First-principles data

1. monoclinic hafnium(IV) oxide [P2<sub>1</sub>/c, #14], complex formed by titanium replacing hafnium and silicon replacing hafnium (Ti<sub>Hf</sub>–Si<sub>Hf</sub>), charge -1, spin 1/2, about C1 symmetry, nucleus: Hf with 7 O at 2.05 to 2.25 Å, 3.33 Å from the atom with the most spin: HSE06 (remark: hardly checked against measurements for such a metal; the isotropic part lacks core polarization) isotropic hyperfine coupling constant of ¹⁷⁷Hf 10.7 MHz, axial part (A∥ − A<sub>iso</sub>)/2 of the ¹⁷⁷Hf hyperfine tensor -0.27 MHz
2. alpha-quartz germanium(IV) oxide [P3<sub>1</sub>21, #152], complex formed by nitrogen replacing oxygen and nitrogen replacing oxygen (N<sub>O</sub>–N<sub>O</sub>), charge 0, atom: N with 1 N at 1.50 Å and 2 Ge at 1.85 to 1.86 Å, part of the defect: HSE06 ΔSCF on r2SCAN geometries (remark: such values missed their lab check) N 1s core-level shift with respect to N_O in the -1 charge state 3.70 eV
3. θ-CuAl<sub>2</sub> symmetric tilt grain boundary (112)[1-10] with substitutional Cu on Al sites, boundary loaded with 1.21 solute atoms per nm²: RPBE (remark: not checked against measurements; may include another fault beside the boundary; a lower structure may exist) E<sub>seg</sub> at the most stable site vs. the same site type in bulk CuAl<sub>2</sub> (negative if bound) -0.66 eV
4. reaction AlH3(N(CH3)3)* → AlH3* + N(CH3)3* on Rh(111) precovered with 2.5 Me-amd per nm², 1.57 nm² cell, Me-amd: N,N'-dimethylacetamidinate: harmonic transition-state theory on r2SCAN+rVV10//rev-vdW-DF2 (remark: the same calculation in rev-vdW-DF2 missed its lab check on clean surfaces' barriers; no saddle, and the path may rise further; the slab's lower magnetic state isn't used; may be too fast, as any rise to the separated fragments isn't counted) log10(reaction probability per collision from the gas) at 300 °C, site blocking by the layer ignored 0.0
5. carbon [Fd-3m, #227], aluminum–vacancy pair (Vac<sub>C</sub>–Al<sub>C</sub>), total magnetic moment 0 μB for q = +1 and 1 μB for q = 0: DD-r2SCAN (remark: such values missed their lab check) emission bandwidth at 0 K for electron capture by a center of charge +1 0.25 eV, full width at half maximum of the emission band at 0 K for hole capture at charge 0 0.26 eV
6. amorphous In-Zn-O with In:Zn = 1:5, O atom (bonded to 4 Zn; 3.22 Å from the defect) at interstitial H (charge -1; as H on metal; nearest metals Zn at 1.6 Å, Zn at 1.7 Å, Zn at 2.9 Å, Zn at 3.2 Å and Zn at 3.2 Å): r²SCAN (remark: not checked against measurements; a learned potential made the glass; usually not the lowest form at this charge; includes a lasting rearrangement of the glass; without the cell's charged background, about 0.2 eV higher per unit of positive charge; with the core hole its sign may differ) initial-state O 1s binding energy relative to the average for oxygen in the defect-free film -0.51 eV, initial-state chemical shift of the O 1s XPS binding energy from the same atom's defect-free value -0.29 eV
7. gas-phase reaction Hf(MeCp)2(CH3)2 + cyclo[OSiH2OSiH2] → Hf(OSiH2OSiH2(cyclo[C(CH3)CHCHCHCH]))(MeCp)(CH3)2, second reactant: a molecular model of a siloxane ring of two Si; surface modeled: silica: ωB97X-D3(BJ) entropy of reaction at 298 K and 1 bar -124.7 J/(mol K), ΔZPE of reaction -4.2 kJ mol⁻¹
8. hydroxylated ZrO<sub>2</sub>(-111) (monoclinic) with 2.3 terminal OH, 2.3 bridging OH and 2.3 H<sub>2</sub>O per square nanometre, reaction O-H* + SiH(NMe2)3 → O-SiH(NMe2)2* + HNMe2 (first ligand exchange), surface cell area 1.33 nm²: rev-vdW-DF2//r2SCAN+rVV10 (remark: not checked against measurements) adsorption energy before reaction (negative if bound) -0.71 eV, overall reaction energy, from separated reactants to separated products -0.94 eV, ΔE<sub>rxn</sub> from the separated reactants to the separated products, at the most favourable site found -1.16 eV, reaction energy to the adsorbed product state, referenced to the separated reactants, before desorption -1.38 eV, desorption energy of the gaseous product 0.44 eV
9. α-cristobalite SiO2(101) with 4.9 single silanols per nm², band of the Si-O stretch of OH bonded to Si (mixed with the motion of the slab's own bonds; bend of OH bonded to Si; 5 modes per cell) at the reacting site before the step Ta-O-H* + HfCl4 → Ta-O-HfCl3* + HCl (earlier: TaCl5 binds at O-H and loses Cl as HCl, then H2O replaces the grafted group's Cl with OH, releasing HCl (four times)), 1.6 nm² cell: GGA-PBEsol (remark: not checked against measurements; rough, from few k-points) total in-plane IR intensity per cell (both components added) 280 km/mol
10. sapphire (aluminum(III) oxide), complex formed by carbon replacing aluminum and carbon replacing aluminum (C<sub>Al</sub>–C<sub>Al</sub>), -2 charge state, C<sub>i</sub> symmetry: HSE06 at r2SCAN's lattice length of the defect's C-C bond 1.303 angstrom
11. bare W(110) surface, band of the bend of CH bonded to two C and W (the 5th highest in wavenumber of 7 such; one mode per cell) at the reacting site after the step aniline → NHPh* + H* (aniline dissociates at a bond to H), 1.1 nm² supercell: rev-vdW-DF2 (remark: such values missed their lab check in r2SCAN+rVV10; the product may have lower forms) wave number (harmonic) 791 cm-1
12. a shorted capacitor of polar (Pca21) Hf0.5Zr0.5O2 (001) between W(110) electrodes, 8 cation planes thick, ordered alloy, bcc W strained to fit the film, abrupt single-domain model, polarization counted from cubic fluorite, with Ru in place of the metal of the electrode's first plane at its top interface, polarized toward the top interface: r2SCAN+rVV10 (remark: not checked against measurements; an electrode reconstructed) electric field in the film perpendicular to the interfaces (positive in the polarisation direction) 4.9 MV/cm
13. amorphous InGaZnO4 (cooled at 270 K/ps), O atom (bonded to 2 In and 1 Ga; to 2 In, 1 Ga and 1 Zn without the defect; 3.87 Å from the defect) at interstitial H (charge +1; as a hydroxyl; nearest metals Zn at 2.6 Å, In at 2.6 Å, In at 2.7 Å, Zn at 2.9 Å and Ga at 3.2 Å): r²SCAN (remark: such values missed their lab check; a learned potential made the glass; includes a lasting rearrangement of the glass) C_Q(¹⁷O) 4.16 MHz, EFG asymmetry parameter η 0.32
14. cyclo[CCH<sub>2</sub>CH<sub>2</sub>CHCHCH<sub>2</sub>CH<sub>2</sub>CH] on Ir(111) + 3.9 N/nm², 1.03 nm² surface supercell: rev-vdW-DF2 (remark: the layer rearranges into a higher form than its reference, and a lower one may exist) d(C_ads–Ir_surf), shortest 2.06 angstrom, d<sub>max</sub>(C-C) within the adsorbate 1.55 angstrom
15. cleavage of the Si–N bond of the silicon nitride cluster model SiF<sub>3</sub>-N(SiH<sub>3</sub>)<sub>2</sub> by HF in aqueous solution, 1 M etchant, no further explicit water, associative path: LC-ωPBE-D3(BJ)/SMD//B3LYP-D4 (remark: this method missed its lab check) Gibbs free energy of the reactant complex relative to the separated reactants at 25 °C 25.4 kJ mol⁻¹, ΔG<sub>TS1</sub> referenced to the separate reactants (Si–F bond making and H transfer, T = 25 °C) 94.1 kJ mol⁻¹, G(adduct intermediate) − G(separated reactants) at 25 °C -22.7 kJ mol⁻¹, Gibbs free energy of TS2 (Si–N bond cleavage) relative to the separated reactants at 25 °C -7.8 kJ mol⁻¹, ΔG<sub>PC</sub> relative to isolated reactants (T = 25 °C) -12.0 kJ mol⁻¹
16. MgZnO2 (Pmc21) with Sb on 3.12% of the Zn sites (6.6×10²⁰ cm⁻³), ordered alloy, periodic array of neutral dopants, at the undoped r2SCAN lattice, site symmetry m, no spin-orbit coupling: LAK on r2SCAN geometries (remark: not checked against measurements; another form is close in energy, and other methods may prefer it) Fermi level relative to the conduction band minimum 0.576 eV
17. reaction Pt(CH3)2(CO)2* → Pt(CH3)(CO)2* + CH3* on Si-terminated PtSi(011) (axes b < a < c) precovered with 5.7 Cl per nm², 1.58 nm² surface supercell: harmonic transition-state theory on RPBE//rev-vdW-DF2 (remark: may be too fast, as any rise to the separated fragments isn't counted) log10(reaction probability per collision from the gas) at 300 °C, site blocking by the layer ignored -36.9
18. the aqueous cleavage of the Si-O bond of Si(OSiH3)(OH)F-OSiH3 (a cluster model of SiO2) by HF with H3PO4, 3 further explicit waters, etchant at 1 mol/L, its parts already together, associative path: r2SCAN-D4/SMD//B3LYP-D4 (remark: this method missed its lab check) overall free-energy barrier ΔG‡ (25 °C, largest climb from the reactants or any earlier minimum) 34.8 kJ mol⁻¹, log₁₀(k<sub>TST</sub>/s⁻¹) per bond (25 °C, [preassociated etchant] = 1 M) 6.7
19. a-In–Ga–Zn–O with cation ratio In:Ga:Zn = 1:1:4, O atom (bonded to 4 Zn; 2.97 Å from the defect) at interstitial H (charge -1; as a hydroxyl; nearest metals Zn at 2.5 Å, Zn at 2.5 Å, Zn at 2.5 Å, Zn at 2.8 Å and Ga at 3.2 Å): LAK on r2SCAN geometries (remark: such values missed their lab check; a learned potential made the glass; it may ionize in a larger cell; metals trap two of the electrons, and in HSE06 such forms are almost never as stable as charge +1) C_Q(¹⁷O) 3.33 MHz
20. wurtzite aluminium nitride, complex formed by a hydrogen interstitial and zinc replacing aluminum (H<sub>i</sub>–Zn<sub>Al</sub>), charge -1, spin 1/2, about Cs symmetry, nucleus: N with 4 Al at 1.87 to 1.92 Å and 1 H at 2.14 Å, 2.14 Å from the atom with the most spin: r2SCAN on HSE06 geometries (remark: this charge is never the stable one; in a test radical the isotropic part was over 25% off the all-electron value) isotropic ¹⁴N hfcc 13.2 MHz, nitrogen-14 anisotropic hyperfine parameter (A∥ − a)/2 3.13 MHz
21. otherwise bare GaN (10-10) face strained −1.5% parallel to the surface, reaction NH3(g) + CH3* → NH2* + CH4(g) (exchange with a surface group; the molecule's H atom bonds to the surface group's C atom, and the rest of the molecule stays on the surface) at a surface Ga atom, with an H-terminated N neighbour, 1.28 nm² supercell: r2SCAN+rVV10 ΔE<sub>ZPE</sub> of adsorption, prior to reaction 0.13 eV, zero-point correction to ΔE<sub>rxn</sub>, from the separated reactants to the separated products 0.00 eV
22. aqueous HF + H<sub>3</sub>O⁺ etch step on an oxidized Hf nitride surface (cluster Hf(OH)<sub>3</sub>-NH<sub>2</sub>, Hf-N bond broken), 1 M pre-complexed etchant, +3 explicit H2O, new metal-ligand bond forms first: LC-ωPBE-D3(BJ)/SMD//B3LYP-D4 (remark: this method missed its lab check; includes the metal's uptake of water; the metal may hold too few waters) Gibbs free energy of the reactant complex relative to the separated reactants at 25 °C -173.0 kJ mol⁻¹, first transition-state free energy referenced to the reactants at infinite separation (hafnium–fluorine bond formation, 25 °C) -129.9 kJ mol⁻¹, relative Gibbs energy ΔG of the intermediate (bond uncleaved, incoming non-water group bound to the metal, 25 °C, separated reactants as zero) -200.0 kJ mol⁻¹, Gibbs free energy of TS2 (Hf–N bond cleavage) relative to the separated reactants at 25 °C -155.0 kJ mol⁻¹, ΔG<sub>PC</sub> relative to isolated reactants (T = 25 °C) -213.6 kJ mol⁻¹
23. gaseous AlClBr2, name: dibromochloroaluminium: G0W0@ωB97X-D3(BJ)//ωB97X-D3(BJ) (remark: not checked against measurements) ionization energy of occupied level 2, counted from the highest, degenerate levels grouped 11.5 eV, ionization energy of occupied level 3, counted from the highest, degenerate levels grouped 11.8 eV, ionization energy of occupied level 4, counted from the highest, degenerate levels grouped 12.3 eV, ionization energy of occupied level 5, counted from the highest, degenerate levels grouped 12.9 eV, ionization energy of occupied level 6, counted from the highest, degenerate levels grouped 13.4 eV, ionization energy of occupied level 7, counted from the highest, degenerate levels grouped 13.6 eV
24. elemental silicon-I, complex formed by a substitutional platinum atom and a substitutional gallium atom (Pt<sub>Si</sub>–Ga<sub>Si</sub>), charge 0, spin 1/2, about Cs symmetry, nucleus: Si with 4 Si at 2.35 to 2.36 Å, 5.99 Å from the atom with the most spin, mean of 2 alike: r2SCAN on HSE06 geometries Voronoi atomic spin population ρ 0.019 electrons